Simulation summary

compound & system & theory & remark & result \\
\hline
atomic C on the Al-terminated θ-CuAl2(001) surface & C areal density 1.4 nm⁻², minimum-energy site & rev-vdW-DF2 & - & lowest of the three vibrational frequencies of C (host atoms fixed) 460 cm^-1; C vibrational frequency (second highest of three modes, frozen lattice) 502 cm^-1; highest of the three vibrational frequencies of C (host atoms fixed) 508 cm^-1 \\
interstitial C atom beneath the Nb(110) surface & 1.6 C atoms/nm², lowest-energy site within 2.15 Å below the surface & rev-vdW-DF2 & - & lowest of the three vibrational frequencies of C (host atoms fixed) 527 cm^-1; C vibrational frequency (second highest of three modes, frozen lattice) 544 cm^-1; highest of the three vibrational frequencies of C (host atoms fixed) 713 cm^-1 \\
Co/Si-terminated CoSi$_2$(110) with C in a subsurface interstitial position & 1.2 C atoms/nm², lowest-energy site within 2.15 Å below the surface & rev-vdW-DF2 & - & lowest of the three vibrational frequencies of C (host atoms fixed) 309 cm^-1; C vibrational frequency (second highest of three modes, frozen lattice) 448 cm^-1; highest of the three vibrational frequencies of C (host atoms fixed) 819 cm^-1 \\
transition state for C penetration into the Pd(111) surface & C at 1.7 at./nm², between its strongest binding sites on the surface and within 2.15 Å below it & rev-vdW-DF2 & - & lower of the two C vibrational frequencies perpendicular to the path (host atoms fixed) 761 cm^-1; wavenumber ν̃ of the higher of two localised C modes across the path in a static lattice 763 cm^-1 \\
the transition state for diffusion of C into the Si-terminated PtSi(011) surface & axes b < a < c, 1.3 C atoms/nm², between its most stable site up to 2.37 Å deep and that 2.37 to 4.73 Å deep & rev-vdW-DF2 & - & lower of the two C vibrational frequencies perpendicular to the path (host atoms fixed) 515 cm^-1; wavenumber ν̃ of the higher of two localised C modes across the path in a static lattice 733 cm^-1 \\
additional C atom in a-Ta$_2$N & in one cell, at the highest saddle of the easiest endless path, with nearby atoms Ta 1.99, Ta 2.12, Ta 2.21, Ta 2.30, Ta 2.31 Å away & r²SCAN & a learned potential made the glass; no mode is imaginary here, as the unstable one also moves the host & lowest of the three C vibrational frequencies with host atoms fixed 166 cm^-1; second-highest of the three vibrational frequencies of C in the frozen host 519 cm^-1; highest of the three C vibrational frequencies with host atoms fixed 786 cm^-1 \\
interstitial C in the subsurface of Al-terminated RuAl(100) & 1.4 C nm⁻², minimum-energy site for 2.15 Å ≤ depth ≤ 4.3 Å & rev-vdW-DF2 & - & lowest of the three vibrational frequencies of C (host atoms fixed) 532 cm^-1; C vibrational frequency (second highest of three modes, frozen lattice) 535 cm^-1; highest of the three vibrational frequencies of C (host atoms fixed) 855 cm^-1 \\
subsurface interstitial C under the Si-terminated tetragonal WSi2(112) surface & 1.2 C atoms/nm², most stable site 2.15 to 4.3 Å deep & rev-vdW-DF2 & a host atom moved far off its site & lowest of the three vibrational frequencies of C (host atoms fixed) 435 cm^-1; C vibrational frequency (second highest of three modes, frozen lattice) 442 cm^-1; highest of the three vibrational frequencies of C (host atoms fixed) 732 cm^-1 \\